With PBE, we obtain for FeYAsS (space group P4/nmm) (on the lattice of FeBiAsS) a net magnetic moment μ of 0.50 Bohr magnetons per atom.
With LDA, we obtain for Mn2ZnS3 (space group Immm) (under uniaxial strain of +3% in the [001] direction) (remark: not the ground state) a net magnetic moment μ of 1.41 Bohr magnetons per atom.
With LDA, we obtain for B20 MnSi (space group P213) ((001) biaxial strain, ε∥ = +1%, ε⊥ = 0) a net magnetic moment μ of 0.42 Bohr magnetons per atom. In experiments on unstrained MnSi (P213), the saturation moment per atom is 0.2 μB (magnetization measurement).
Calculations on Bi2FeAlO6 (space group R3) (under uniaxial strain of +2.4% in the [1-100] direction, other dimensions fixed) with HSE06 (remark: not the ground state) yield a net magnetic moment μ of 0.50 Bohr magnetons per atom.
Calculations on CuWO4 (space group P-1) (under uniaxial strain of -0.5% in the [010] direction) with PBE (remark: doubtful) yield a net magnetic moment μ of 0.17 Bohr magnetons per atom.
Calculations on a sheet of NiOCl with PBE yield a net magnetic moment μ of 0.22 Bohr magnetons per atom.
Calculations on MgEu (space group Pm-3m) (under uniaxial strain of -3% in the [001] direction, other dimensions fixed) with PBE yield a net magnetic moment μ of 3.58 Bohr magnetons per atom.
With AM05, we obtain for thortveitite-type Mn2P2O7 a net magnetic moment μ of 0.91 Bohr magnetons per atom.
Calculations on VSnPtSe6 (space group P3m1) (under uniaxial strain of +1.5% in the [11-20] direction) with LDA yield a net magnetic moment μ of 0.14 Bohr magnetons per atom.
With PBEsol, we obtain for CoAu2Cu (space group C2/m) (at p = 12 GPa) a net magnetic moment μ of 0.41 Bohr magnetons per atom.
With RPBE, we obtain for Fe2Co3Ni3 (space group P4mm) ((001) in-plane biaxial strain of +3%) a net magnetic moment μ of 1.52 Bohr magnetons per atom.
Calculations on PdCo3 (space group R-3m) ((0001) in-plane biaxial strain of -2.25%) with WC yield a net magnetic moment μ of 1.33 Bohr magnetons per atom.
Calculations on BaLaCrO4 (space group Cmcm) with PBE+U yield a net magnetic moment μ of 0.00 Bohr magnetons per atom.
Calculations on BaNi2P2O8 (space group R-3) ((10-10) in-plane biaxial strain of +0.5%) with PBEsol yield a net magnetic moment μ of 0.00 Bohr magnetons per atom.
With PBEsol, we obtain for Cu2MnGaSe4 (space group I-4) (+1.6% biaxial strain in the (001) plane, other dimensions held) a net magnetic moment μ of 0.50 Bohr magnetons per atom.
With PBEsol, we obtain for MgFeO2 (space group Pmmm) a net magnetic moment μ of 0.00 Bohr magnetons per atom.
With PBEsol, we obtain for Fe2PtNi (space group P4mm) (+3% uniaxial strain along [001], other dimensions held) a net magnetic moment μ of 1.61 Bohr magnetons per atom.
With PBEsol, we obtain for AgCuCoSn (space group F-43m) a net magnetic moment μ of 0.16 Bohr magnetons per atom.
With r2SCAN, we obtain for V3Pb4O13Se (space group R3m) a net magnetic moment μ of 0.14 Bohr magnetons per atom.
With PBE, we obtain for Hf2MoMnAl2 (space group Amm2) a net magnetic moment μ of 0.20 Bohr magnetons per atom.
With PBE+U, we obtain for Li2Cr2TeO6 (space group C2/m) a net magnetic moment μ of 0.00 Bohr magnetons per atom.
With PBE+U, we obtain for Ag6TiMn2F18 (space group P-3m1) a net magnetic moment μ of 0.22 Bohr magnetons per atom.
Calculations on TaVO4 (space group I41md) with PBEsol yield a net magnetic moment μ of 0.33 Bohr magnetons per atom.
With PBEsol, we obtain for TiP (space group P63/mmc) a net magnetic moment μ of 0.10 Bohr magnetons per atom.